Simulation summary

formula & space group & system & method & lowest optical phonon at the zone centre (negative if imaginary) [cm⁻¹] \\
\hline
Ti$_2$CuGe & P4/mmm, No. 123 & under biaxial strain of +0.5% in the (001) plane & PBEsol & 116.5 \\
L12 trinickel silicide & - & shear strain of +4.5% between the [110] and [001] directions & HSE06 & 182.9 \\